Computed values

VWMo2 [Fm-3m] was studied in r2SCAN, where its λ at the reflectance dip equals 390 nm and its dip reflectivity R_dip equals 52 %. Within r2SCAN, Cu4Mn [#87] is found to have a λ at the reflectance dip of 420 nm and a dip reflectivity R_dip of 52 %.